First-principles data

We ran DFT-HSE06 on a vacancy on the Si sublattice neighboring a H interstitial defect in 4H-silicon carbide (4H polytype, charge -2, spin 1/2, on the quasi-cubic site of Si, about C1 symmetry, nucleus: H with 1 C at 1.10 Å, part of the defect, 2.56 Å from the atom with the most spin) and found that its ¹H isotropic hyperfine coupling constant is 2.12 MHz, its ¹H anisotropic hyperfine constant b (A∥ = a + 2b) is 4.31 MHz, its atomic spin population (Voronoi partitioning) is 0.019 electrons and its PAW-sphere s spin population of the atom is 0.001 electrons.

When a H interstitial defect in hafnia (HfO2) in Pca2_1 (charge 0, spin 1/2, about C1 symmetry, nucleus: H with 1 O at 1.05 Å and 3 Hf at 2.30 to 2.54 Å, part of the defect and with the most spin) is calculated with PBEsol on HSE06 geometries (remark: this charge is never the stable one; the electron may be partly the host's own), the ¹H isotropic hyperfine coupling constant is 63.6 MHz, the ¹H anisotropic hyperfine constant b (A∥ = a + 2b) is 18.3 MHz and the atomic spin population (Voronoi partitioning) is 0.251 electrons.

We ran DFT-HSE06 on a H interstitial defect neighboring the O self-interstitial in hexagonal lanthana in P-3m1 (charge 0, spin 1/2, about Cs symmetry, nucleus: H with 1 O at 1.00 Å and 3 La at 2.70 to 2.81 Å, part of the defect, 3.08 Å from the atom with the most spin) (remark: this charge is never the stable one) and found that its ¹H isotropic hyperfine coupling constant is -9.01 MHz, its ¹H anisotropic hyperfine constant b (A∥ = a + 2b) is 14.1 MHz, its atomic spin population (Voronoi partitioning) is 0.013 electrons, its PAW-sphere s spin population of the atom is -0.002 electrons and its p-orbital spin population in the atom's PAW sphere is 0.003 electrons.

When interstitial F next to interstitial H in wurtzite GaN in P63mc (charge +1, spin 1/2, about C1 symmetry, nucleus: H with 1 N at 1.02 Å, part of the defect, 1.02 Å from the atom with the most spin) is calculated with PBEsol on HSE06 geometries (remark: a lower, rearranged state exists), the ¹H isotropic hyperfine coupling constant is -38.8 MHz, the ¹H anisotropic hyperfine constant b (A∥ = a + 2b) is 24.5 MHz and the atomic spin population (Voronoi partitioning) is 0.045 electrons.

We ran DFT-HSE06 on interstitial H next to interstitial H in Si2N2O in Cmc21 (charge +1, spin 1/2, about C1 symmetry, nucleus: H with 1 H at 1.52 Å, part of the defect and with the most spin) (remark: this charge is never the stable one) and found that its ¹H isotropic hyperfine coupling constant is 1360 MHz, its ¹H anisotropic hyperfine constant b (A∥ = a + 2b) is 3.97 MHz, its atomic spin population (Voronoi partitioning) is 0.754 electrons, its PAW-sphere s spin population of the atom is 0.364 electrons and its p-orbital spin population in the atom's PAW sphere is 0.001 electrons.

When C at the Si position neighboring a H interstitial defect in zinc-blende SiGe (an ordered alloy, charge 0, spin 1/2, about C3v symmetry, nucleus: H with 1 C at 1.11 Å, part of the defect, 2.16 Å from the atom with the most spin) is calculated with r2SCAN on HSE06 geometries, the ¹H isotropic hyperfine coupling constant is -24.1 MHz, the ¹H anisotropic hyperfine constant b (A∥ = a + 2b) is 17.7 MHz and the atomic spin population (Voronoi partitioning) is 0.124 electrons.

We ran DFT-HSE06 on a vacancy of Ga next to interstitial H in InGaZnO4 in P2/m (Ga and Zn ordered in rows, charge -1, spin 1/2, about C1 symmetry, nucleus: H with 1 O at 0.98 Å, part of the defect, 2.71 Å from the atom with the most spin) (remark: this charge is never the stable one) and found that its ¹H isotropic hyperfine coupling constant is 0.10 MHz, its ¹H anisotropic hyperfine constant b (A∥ = a + 2b) is 2.97 MHz and its atomic spin population (Voronoi partitioning) is -0.001 electrons.

When a vacancy of O next to interstitial H in alpha-quartz GeO2 in P3121 (charge 0, spin 1/2, about C1 symmetry, nucleus: H with 1 O at 0.98 Å, part of the defect, 3.39 Å from the atom with the most spin) is calculated with DD-PBE0 on HSE06 geometries (remark: this charge is never the stable one), the ¹H isotropic hyperfine coupling constant is -1.40 MHz, the ¹H anisotropic hyperfine constant b (A∥ = a + 2b) is -1.66 MHz and the atomic spin population (Voronoi partitioning) is 0.003 electrons.

When N at the O position neighboring a H interstitial defect in sapphire (aluminum oxide) (charge -1, spin 1/2, about C1 symmetry, nucleus: H with 2 Al at 1.93 to 1.96 Å and 6 O at 2.02 to 2.04 Å, part of the defect and with the most spin) is calculated with PBEsol on HSE06 geometries (remark: this charge is never the stable one), the ¹H isotropic hyperfine coupling constant is 1276 MHz, the ¹H anisotropic hyperfine constant b (A∥ = a + 2b) is 8.11 MHz and the atomic spin population (Voronoi partitioning) is 0.613 electrons.

We ran DFT-HSE06 on a single vacancy neighboring a H interstitial defect in cubic diamond (carbon) (charge -2, spin 1/2, about Cs symmetry, nucleus: H with 1 C at 1.10 Å, part of the defect, 1.96 Å from the atom with the most spin) and found that its ¹H isotropic hyperfine coupling constant is 0.73 MHz, its ¹H anisotropic hyperfine constant b (A∥ = a + 2b) is -7.24 MHz, its atomic spin population (Voronoi partitioning) is 0.045 electrons and its p-orbital spin population in the atom's PAW sphere is 0.001 electrons.

When C at the Si position neighboring a H interstitial defect in alpha-quartz silicon dioxide (charge 0, spin 1/2, about C1 symmetry, nucleus: H with 1 O at 0.96 Å, part of the defect, 2.52 Å from the atom with the most spin) is calculated with DD-PBE0 on HSE06 geometries (remark: this charge is never the stable one), the ¹H isotropic hyperfine coupling constant is -0.24 MHz, the ¹H anisotropic hyperfine constant b (A∥ = a + 2b) is 2.76 MHz and the atomic spin population (Voronoi partitioning) is 0.004 electrons.

When a H interstitial defect neighboring a H interstitial defect in rutile titania (charge +1, spin 1/2, about C1 symmetry, nucleus: H with 1 O at 0.98 Å, part of the defect, 6.18 Å from the atom with the most spin) is calculated with PBEsol on HSE06 geometries (remark: this charge is never the stable one), the ¹H isotropic hyperfine coupling constant is 0.01 MHz, the ¹H anisotropic hyperfine constant b (A∥ = a + 2b) is 0.20 MHz and the atomic spin population (Voronoi partitioning) is 0.000 electrons.

We ran DD-PBE0 on HSE06 geometries on a H interstitial defect neighboring a H interstitial defect in B1 magnesia (charge -1, spin 1/2, about D2h symmetry, nucleus: H with 1 H at 1.21 Å and 4 Mg at 1.76 to 2.04 Å, part of the defect and with the most spin, mean of 2 alike) (remark: this charge is never the stable one) and found that its ¹H isotropic hyperfine coupling constant is 622 MHz, its ¹H anisotropic hyperfine constant b (A∥ = a + 2b) is 3.03 MHz and its atomic spin population (Voronoi partitioning) is 0.337 electrons.

We ran PBEsol on HSE06 geometries on a substitutional Au dopant neighboring a H interstitial defect in c-silicon (charge 0, spin 1, about Cs symmetry, nucleus: H with 1 Si at 1.69 Å and 1 Au at 1.71 Å, part of the defect, 1.71 Å from the atom with the most spin) (remark: the ground state is unsure) and found that its ¹H isotropic hyperfine coupling constant is -5.87 MHz, its ¹H anisotropic hyperfine constant b (A∥ = a + 2b) is 1.08 MHz and its atomic spin population (Voronoi partitioning) is 0.045 electrons.

When a H interstitial defect neighboring a H interstitial defect in hexagonal boron nitride (at the measured lattice, charge -1, spin 1/2, about C2h symmetry, nucleus: H with 1 H at 0.97 Å and 1 B at 1.41 Å, part of the defect and with the most spin, mean of 2 alike) is calculated with DFT-HSE06 (remark: this charge is never the stable one), the ¹H isotropic hyperfine coupling constant is 299 MHz, the ¹H anisotropic hyperfine constant b (A∥ = a + 2b) is 20.2 MHz, the atomic spin population (Voronoi partitioning) is 0.206 electrons, the PAW-sphere s spin population of the atom is 0.077 electrons and the p-orbital spin population in the atom's PAW sphere is 0.010 electrons.

We ran DD-PBE0 on HSE06 geometries on N at the O position neighboring a H interstitial defect in zincite (zinc(II) oxide) (charge +1, spin 1/2, about Cs symmetry, nucleus: H with 1 N at 1.03 Å, part of the defect, 1.03 Å from the atom with the most spin) and found that its ¹H isotropic hyperfine coupling constant is -46.0 MHz, its ¹H anisotropic hyperfine constant b (A∥ = a + 2b) is 24.4 MHz and its atomic spin population (Voronoi partitioning) is 0.050 electrons.

We ran r2SCAN on HSE06 geometries on N at the O position neighboring a H interstitial defect in bixbyite indium(III) oxide (charge +1, spin 1/2, about C1 symmetry, nucleus: H with 1 O at 0.98 Å, part of the defect, 3.83 Å from the atom with the most spin) (remark: this charge is never the stable one) and found that its ¹H isotropic hyperfine coupling constant is -0.66 MHz, its ¹H anisotropic hyperfine constant b (A∥ = a + 2b) is 1.06 MHz and its atomic spin population (Voronoi partitioning) is 0.000 electrons.

When N at the O position neighboring a H interstitial defect in zircon-type hafnium orthosilicate (charge -1, spin 1/2, about C1 symmetry, nucleus: H with 1 N at 1.03 Å and 1 Hf at 2.39 Å, part of the defect, 2.98 Å from the atom with the most spin) is calculated with r2SCAN on HSE06 geometries (remark: this charge is never the stable one), the ¹H isotropic hyperfine coupling constant is 4.39 MHz, the ¹H anisotropic hyperfine constant b (A∥ = a + 2b) is 2.65 MHz and the atomic spin population (Voronoi partitioning) is 0.011 electrons.

We ran PBEsol on HSE06 geometries on F on O's site next to interstitial H in HfZrO4 in Pc (polar orthorhombic phase, Hf and Zr in alternate (001) planes, charge -1, spin 1/2, on the O site with 1 Hf and 2 Zr at a mean 2.11 Å, about C1 symmetry, nucleus: H with 2 Zr at 2.04 to 2.16 Å, 1 Hf at 2.05 Å, 1 F at 2.10 Å and 3 O at 2.24 to 2.32 Å, part of the defect, 2.16 Å from the atom with the most spin) (remark: this charge is never the stable one) and found that its ¹H isotropic hyperfine coupling constant is -16.2 MHz, its ¹H anisotropic hyperfine constant b (A∥ = a + 2b) is -4.45 MHz and its atomic spin population (Voronoi partitioning) is 0.061 electrons.